crystal; symmetry; case; lab value; functional; calculated band gap [eV]
Zr6N6Te2S; P-31m, trigonal; -; -; r²SCAN; 0.00
Mg5Rh6Bi; Cmmm, orthorhombic; (010) surface plane, d_slab = 6.6 Å; -; HISS; 0.00
KGeTe3; P-1, triclinic; -; -; HSE; 1.37
CuAgCdGeTe4; C2, monoclinic; -; -; GGA-PBEsol; 0.00
AlP; P4_2/mnm, tetragonal; (001) surface plane, d_slab = 3.9 Å; bulk AlP (F-43m): band gap = 2.42 eV (298 K); HSE; 3.14
Ti3Ta2Ru4Co; P4mm; -; -; HSE; 0.00
Mg2Cd2HgTe5; Imm2, orthorhombic; -; -; HSE; 1.79
Ga2Al3BSb6; Cm, monoclinic; -; -; B3LYP; 1.01
YPd2Si; P6_3/mmc, hexagonal; (10-10) surface plane, d_slab = 7.3 Å; -; HISS; 0.00
FeCo3Pd2; P-3m1, trigonal; (10-10) surface plane, d_slab = 4.5 Å; -; HSE; 0.00
Ta2SnSe4; Imm2, orthorhombic; (100) surface plane, d_slab = 5.1 Å; -; HSE; 0.00
RbVBr3; -; (10-10) film, about 13 Å thick, with K for the outermost Rb; -; GGA-PBEsol; 0.22
Mn2AlO6; -; (10-10) film, about 8 Å thick (on the ordered crystal's own axes); -; EV93; 0.00
CoPt2; I4_1/amd, tetragonal; (001) surface plane, d_slab = 22.9 Å; -; HSE; 0.00
InCu3O2; Cmce, orthorhombic; -; -; HISS; 0.32
Ga3AlN4; Cm, monoclinic; (010) surface plane, d_slab = 6.3 Å; Al0.25Ga0.75N (alloy): optical gap = 4.2 eV (film, nanostructure, 10 K, approximate absorption edge, waveguide layer in GaN quantum dot heterostructure, photoluminescence excitation); DFT-LDA; 2.07